Computed values

Within DFT-LDA, In2O3 (space group Cmc21) (+3% biaxial strain in the (001) plane) (remark: doubtful) is found to have a hole mass (harmonic mean over directions) of 2.352 m_e.
Mn2Mg5Ga (space group Pbam) was studied in PET-OMat-S (machine-learned potential), where its shear modulus (Hill average) equals 23.71 GPa, its Young's modulus (Hill average) equals 60.14 GPa, its Poisson's ratio (Hill average) equals 0.268, its longitudinal speed of sound in a polycrystal equals 4.705 km/s, its transverse speed of sound in a polycrystal equals 2.649 km/s and its elastic Debye temperature equals 331.8 K.
Within WC, Ba2In (space group P-62m) is found to have an elastic constant C11 of 23.65 GPa, an elastic constant C12 of 24.89 GPa, an elastic constant C13 of 16.44 GPa, an elastic constant C33 of 30.64 GPa and an elastic constant C44 of 13.11 GPa.
Sr4Rh3P (space group Pmm2) was studied in r2SCAN meta-GGA, where its energy of formation equals -0.55 eV per atom.
Within GFN1-xTB (tight binding), InAlP2 (space group P-4m2) is found to have a volume of 23.8 Å³ per atom.
Cu3IrGa8 (space group Pm-3m) was studied in PET-OMat-S (machine-learned potential) (remark: without LO-TO splitting), where its top optical phonon equals 205 cm⁻¹.
Hg2GaAlCl4 (space group Cm) was studied in HSE06 hybrid DFT, where its computed smallest direct gap equals 1.534 eV and its hole mass (harmonic mean over directions) equals 0.169 m_e.
SiSe2 (space group Ibam) (pressurized to 6 GPa) was studied in r²SCAN+D3(BJ), where its onset of strong absorption (10 per μm) equals 3.192 eV, its reflectance at 589 nm equals 23.80 %, its refractive index at 589 nm equals 2.905, its extinction coefficient at 589 nm equals 0.002, its refractive index at 193 nm equals 2.913 and its extinction coefficient at 193 nm equals 2.385.
Within HSE06 hybrid DFT, TlSbTe2 (space group R-3m) (pressurized to 3 GPa) is found to have a computed smallest direct gap of 0.146 eV.
Within LDA (VWN), SbCl5 (space group P63/mmc) is found to have a computed smallest direct gap of 1.619 eV.
Pb4SrTe5 (space group R-3m) was studied in HSE06 hybrid DFT, where its computed band gap equals 1.47 eV.
Within PET-OMAD-S (machine-learned potential), In3Ga4BAs8 (space group P3m1) (remark: without LO-TO splitting) is found to have a top optical phonon of 581 cm⁻¹.